First-principles data

Formula & Space group & System & Method & Remark & Result & expt. \\
\hline
Ti$_{2}$S$_{2}$SeTe & P3m1, trigonal & - & BEEF-vdW & - & electronic density of states near the Fermi level (within about 0.2 eV) 0.447 states/eV per atom; G$_{Hill}$ 14.59 GPa; Young's modulus E in the Hill approximation 34.87 GPa; C11 94.27 GPa; C12 20.58 GPa; C13 1.70 GPa & - \\
B2PAs & P-4m2 & -0.75% biaxial strain in the (100) plane & TASK & - & calculated band-gap energy 1.3 eV & - \\
MgZn$_{3}$Si$_{2}$S$_{8}$ & R$\bar{3}$m, rhombohedral & - & r2SCAN & - & conduction-band effective mass 0.21 mₑ & - \\
Ge$_{2}$N$_{2}$O & Cmc2$_{1}$, orthorhombic & - & BLYP & - & calculated band-gap energy 2.1 eV & - \\
HgSnS & Pmn2$_{1}$, orthorhombic & - & r2SCAN & - & calculated smallest direct gap 1.622 eV & - \\
Mg$_{3}$Au$_{4}$Sn & Im$\bar{3}$m, cubic & - & PBEsol & - & cell volume per atom 18 Å³/atom & - \\
Mo (molybdenum) & Im$\bar{3}$m, cubic & -0.5% uniaxial strain along [110] & PBEsol & - & calculated band-gap energy 0.0 eV & unstrained Mo (Im-3m): band gap 0 eV (a metal, no gap) \\
dehydroxylated pyrophyllite (Al2Si4O11) & P-1 & - & r²SCAN+D3(BJ) & - & minimum optical phonon frequency ω$_{min}$ at the Γ point (imaginary modes negative) 81.08 cm^-1 & - \\
CaCu3B & P-6m2 & - & r²SCAN+SOC & - & cell volume per atom 14 Å³/atom & - \\
LaYCu$_{4}$ & F$\bar{4}$3m, cubic & on the lattice of LaYRu4 & vdW-DF-cx & - & electronic density of states near the Fermi level (within about 0.2 eV) 1.040 states/eV per atom & - \\
Sc$_{3}$Tl$_{2}$InS$_{6}$ & C2/m, monoclinic & - & PET-MAD-S 1.6 (machine-learned potential) & without LO-TO splitting & ω$_{max}$(Γ) 307 cm^-1 & - \\
Sr$_{2}$HFCl$_{2}$ & P$\bar{4}$m2, tetragonal & - & WC & - & calculated smallest direct gap 4.202 eV & - \\
AcBr$_{2}$I & Cmcm, orthorhombic & - & PBEsol & - & calculated band-gap energy 2.7 eV & - \\
ordered Sn$_{0.125}$Ge$_{0.125}$Si$_{0.75}$ & Pmm2, orthorhombic & - & r2SCAN & - & cell volume per atom 22 Å³/atom & - \\
CaCuAgIn & F$\bar{4}$3m, cubic & - & PBEsol & - & minimum optical phonon frequency ω$_{min}$ at the Γ point (imaginary modes negative) 71.98 cm^-1 & - \\
tetragonal germanium(IV) oxide & - & +1.8% shear strain between [001] and [100] & rigid-ion Morse (force field) & - & minimum optical phonon frequency ω$_{min}$ at the Γ point (imaginary modes negative) 216.1 cm^-1 & - \\
Ni$_{2}$AuCu$_{3}$ & P4/mmm, tetragonal & - & HISS & without LO-TO splitting & ω$_{max}$(Γ) 255 cm^-1 & - \\
ordered Sn$_{0.125}$Si$_{0.875}$ & Cm, monoclinic & +1.6% biaxial strain in the (001) plane & r2SCAN & - & minimum optical phonon frequency ω$_{min}$ at the Γ point (imaginary modes negative) 80.86 cm^-1 & - \\
Mn2CoGe & F-43m & +1.5% uniaxial strain along [001] & r2SCAN & - & calculated band-gap energy 0.0 eV & - \\
Pt$_{5}$Ga & Cmmm, orthorhombic & - & HSE12s & without LO-TO splitting & ω$_{max}$(Γ) 197 cm^-1 & - \\
BaAgGe & P4/nmm, tetragonal & - & HSEsol & - & calculated band-gap energy 0.0 eV & - \\
AgTaWMo & Pm, monoclinic & - & r2SCAN & - & cell volume per atom 17 Å³/atom & - \\
Rh$_{3}$Al$_{5}$ & P$\bar{6}$m2, hexagonal & - & PBEsol & - & electrical resistivity at 300 K 12 micro-ohm cm & - \\
zinc-blende gallium bismide & - & - & TM & - & electronic density of states near the Fermi level (within about 0.4 eV) 0.102 states/eV per atom & - \\